Calculated properties

Ti2Ta2CN (Cmm2), 2 + 2 superlattice
functional: PBE
volume: 13.3 Å3/atom

As1 Mg1 P1 V1 (P6̄m2, #187), 2 + 2 superlattice
functional: PET-OMat-S (machine-learned potential)
volume: 17.0 Å3/atom

vacancy-ordered double perovskite Cs₂SnCl₆ (Fm3̄m, #225)
functional: PBEsol
remark: doubtful
hole conductivity effective mass (directional harmonic mean): 1.676 m_0

SnSe2, sheet, two layers, parallel, Se over Sn
functional: r²SCAN
ionisation energy: 6.26 eV

WSeTe, sheet, two layers, turned 180°, Te over Se
functional: HSE06@PBE
remark: doubtful
ionisation energy: 5.44 eV

YTaSiGe (Pmc21), 1 + 1 superlattice
functional: MACE-MPA-0 (machine-learned potential)
VRH shear modulus G: 72.34 GPa
VRH-averaged elastic modulus E: 184.4 GPa
highest Γ-point phonon frequency of the simulation cell: 339.1 cm⁻¹
Poisson's ratio (Hill): 0.274
longitudinal wave velocity of the polycrystalline aggregate: 5.295 km s⁻¹
transverse wave speed c_T in a polycrystalline solid: 2.953 km s⁻¹

S1 Te1 Zn2 (P4̄m2, #115)
functional: PBE
mass density: 4.897 g/cc
average nearest-neighbor distance: 2.473 Å
lattice parameter a: 4.122 Å
cell length c: 5.797 Å
average distance from Te to its 4 nearest neighbors: 2.625 Å

Hf1 Si2 Ti1 (P2₁/c, #14), 2 + 2 superlattice
functional: CHGNet 0.3.0 (machine-learned potential)
volume: 16.1 Å3/atom

SnBiSbTe4, sheet
functional: LDA
E_f: -0.16 eV atom⁻¹

Ga4N2PAs (Pm)
functional: revPBE+D3(BJ)
density of states within about 0.4 eV of the Fermi energy: 0.102 states/eV per atom

N2 W1 Zr1 (P6̄m2, #187)
functional: r²SCAN
calculated energy band gap: 0.00 eV

Bi2 Ge1 Se1 Te3, free-standing 2D crystal
functional: rVV10
remark: doubtful
ionisation energy: 4.83 eV

Ag1 Au1 Cd1 Mg2 Zn1 (P6̄m2, #187), 1 + 1 superlattice
functional: PW91
density of states within about 0.4 eV of the Fermi energy: 0.274 states/eV per atom

Al1 Ga1 In2 N6 Sc2 (Cm, #8), 1 + 1 superlattice
functional: PBE
average distance from Al to its 4 nearest neighbors: 1.907 Å
average distance from Ga to its 4 nearest neighbors: 1.984 Å

As1 P1 Ta2 (Cm, #8)
functional: PBE
volume: 16.8 Å3/atom

Mg1 O6 Si1 Sn1 Zn1 (R3, #146), 1 + 1 superlattice
functional: PBE
remark: doubtful: it includes the strain energy of another functional's geometry
E_f: -2.01 eV atom⁻¹